Computed values

formula & space group & system & method & remark & bulk modulus [GPa] \\
\hline
Au5CoSn6 & P-3m1 & - & SevenNet-0 (machine-learned potential) & - & 77 \\
Al2PtCo & Fm-3m, #225 & in the unit cell of CoNiAl2 & GGA-PBE & - & 280 \\
manganese selenate & Cmcm, #63 & - & GGA-PBEsol & not the ground state & 60 \\
MoZrN2 & P-6m2 & - & GGA-PBE & - & 280 \\
ordered ReSe1.5Te0.5 & P-3m1, #164 & - & PBE+D3(BJ) & - & 42 \\
HfCr2N3 & I4/mmm & - & MACE-MPA-0 (machine-learned potential) & - & 177 \\
Ga6PNAs4 & Pmm2 & - & PET-OMat-S (machine-learned potential) & - & 69 \\
cadmium zirconate & R3c, #161 & - & GGA-PBEsol & - & 177 \\
Au3Co3Fe2 & P4mm, #99 & - & PET-OMat-S (machine-learned potential) & - & 151 \\
PbSiGe2 & Pm, #6 & ordered P1 structure with 67% unlike-atom pairs & PET-OMat-S (machine-learned potential) & - & 48 \\
LuIn2Al & P4/mmm & on the lattice of LuIn2Ga & PET-MAD-S 1.6 (machine-learned potential) & - & 63 \\
CoIrGe & P6_3/mmc, #194 & - & MACE-MPA-0 (machine-learned potential) & - & 273 \\
LiCaAgAl & F-43m & - & PET-OMAD-S (machine-learned potential) & - & 46 \\
rock-salt tin monophosphide & Fm-3m, #225 & - & GGA-PBE & - & 72 \\
L12 TiZn3 & Pm-3m & - & MACE-MPA-0 (machine-learned potential) & - & 118 \\
Cd3HgSe2Te2 & Pmm2 & - & PBE+D3 & - & 45 \\